Ti-Nb-V-Ir compound TiNbVIr, (110) film, thickness ≈ 13 Å, Co substituted for the outermost Ir; HSE06 hybrid DFT; DOS near E_F (about ±0.2 eV) 0.598 states/eV per atom
B1 niobium carbide, bromine at the carbon position, 1 of 16 replaced; PBEsol+DMFT; maximum dynamically screened moment of a d shell in the paramagnetic state 0.098 μ_B; largest unscreened (instantaneous) d-shell local moment 1.665 μ_B
In2Al2AsSb3(010) slab (space group P1), 4.4 Å slab; DFT (PBEsol); E_surf 0.45 J/m2
Mg2Cd4SSe5 (space group Pm), Te substituting for Se (site 1 of 5), 1 in 10; r2SCAN meta-GGA; cell length a 7.417 angstrom; b-axis length 4.297 angstrom; c 10.50 angstrom; ⟨d⟩ from the doped site to its 4 NNs 2.769 angstrom; change in average atomic volume 1.900 %
titanium monoboride (space group Pnma); mBEEF; DOS near E_F (about ±0.4 eV) 0.502 states/eV per atom
YbRu2P2 (ytterbium ruthenium phosphide) (space group I4/mmm), neutral phosphorus-on-ruthenium antisite, cell size N_atoms = 25; HSE06 hybrid DFT; DOS near E_F (about ±0.4 eV) 0.306 states/eV per atom
NaPbIrH6 (space group F-43m), In substituting for Pb, 1 in 4; r2SCAN meta-GGA; cell length a 7.362 angstrom; ⟨d⟩ from the doped site to its 12 NNs 2.566 angstrom; change in average atomic volume -2.759 %
Sc2Cu2Zn3 (space group C2/m), Cd substituting for Zn (12-fold site), 1 in 12; GAM; DOS near E_F (about ±0.4 eV) 0.590 states/eV per atom
indium monoxide (space group I4/mmm), lead at the indium position, doped with 10% lead; DFT-LDA (remark: doubtful); cell spin magnetic moment 0.372 μ_B; maximum local spin moment 0.156 μ_B
Pt-Ag compound Pt4Ag, (101) film, parent-cubic {531} orientation, thickness of about 10 Å, with replacement of the outermost platinum by palladium; DFT-LDA; DOS near E_F (about ±0.2 eV) 1.492 states/eV per atom
PdSn, (110) film, about 10 Å thick, with Ge for the outermost Sn; HSE06 hybrid DFT; DOS near E_F (about ±0.2 eV) 0.287 states/eV per atom
CaPdGe (calcium palladium germanide) (space group P21/c), (010) surface, 11.4 Å slab; HSE06 hybrid DFT; theoretical bandgap energy 0.00 eV
Ba2IrO4 (barium iridium oxide) (space group I4/mmm), cesium at the barium position, doped with 10% cesium; MS1; DOS near E_F (about ±0.4 eV) 0.492 states/eV per atom
Sr-Au-Al compound Sr2Au3Al (space group Pmm2); HSE06 hybrid DFT; DOS near E_F (about ±0.4 eV) 0.470 states/eV per atom
sodium orthothioborate (space group C2/c), neutral sodium-site vacancy (site 1 of 2), cell size N_atoms = 28; DFT (PBEsol); cell spin magnetic moment 1 μ_B; maximum local spin moment 0.086 μ_B
Ir-Pt compound Ir2Pt (space group P-3m1), (0001) surface, 13.4 Å slab; OFR2; theoretical bandgap energy 0.00 eV
KInSe (potassium indium selenide) (space group Cmcm), (110) surface, 11.8 Å slab; DFT (PBEsol); ionization potential 4.04 eV
HgMnO3 (mercury manganese oxide) (space group R-3), neutral mercury-on-manganese antisite, cell size N_atoms = 40; HSE06 hybrid DFT; theoretical ε(lowest unoccupied) − ε(highest occupied) 1.154 eV; cell spin magnetic moment 1 μ_B; maximum local spin moment 2.752 μ_B
wurtzite-derived beryllium silicon nitride; DD-r2SCANH; theoretical widest DOS gap near the Fermi level E_F 7.557 eV; theoretical ε(lowest unoccupied) − ε(highest occupied) 7.557 eV
Sr-Ir-In compound SrIrIn4 (space group Pmma); r2SCAN+rVV10; DOS near E_F (about ±0.4 eV) 0.277 states/eV per atom
GaB2P2Sb (space group P3m1); GLLB-SC; electron effective mass m* 0.34 m_0
HfTi4N4 (hafnium titanium nitride) (space group I4/m); SevenNet-0 (machine-learned potential); bulk modulus B 239 GPa
Ba-Pt-Ga compound BaPtGa3 (space group C2/c); r2SCAN meta-GGA; cell length a 6.517 angstrom; b-axis length 10.60 angstrom; c 6.265 angstrom
Fe2Rh8Zn2SnPb3 (space group I4/mmm); r2SCAN meta-GGA; volume 15.5 A^3/atom